Simulation summary

Compound  Space group  Functional  Remark  Computed band-gap energy [eV]
tetragonal iron oxyfluoride (FeOF)  P4₁2₁2, tetragonal  HSE03  not the ground state  2.42
trigonal ordered CaZn₂S₂.₅Te₀.₅  P3, trigonal  GW (G0W0 from r2SCAN)  -  3.35
tetragonal MgMn₂Pt₉  P4/mmm, tetragonal  DFT (PBEsol)  -  0.00
hexagonal neptunium triiodide (NpI₃)  P6₃/m, hexagonal  HSE06 hybrid DFT  not the ground state  2.91
trigonal Zn₃SSe₂  P3m1, trigonal  HSE12  -  2.85
monoclinic Fe₃Ir₅  P2/m, monoclinic  r2SCAN meta-GGA  -  0.00
tetragonal KLaNb₂O₆  I-42m, tetragonal  DFT (PBEsol)  -  0.00
L12 Fe3Pt  Pm-3m  PBEsol+SOC  -  0.00